{"formula": "gaseous Mn(C10H27Si3)(C9H21Si2) (C10H27Si3 has SMILES C[Si](C)(C)[C-]([Si](C)(C)C)[Si](C)(C)C, C9H21Si2 has SMILES C[Si](C)(C)C=C[CH-][Si](C)(C)C)", "case": "from the crystal with space group P-1, 2 formula units per primitive cell", "xc": "r2SCAN on an unrelaxed geometry taken from a crystal", "energy difference E(S = 3/2) minus E(S = 5/2) [kJ mol⁻¹]": 113, "energy difference E(S = 1/2) minus E(S = 5/2) [kJ mol⁻¹]": 206}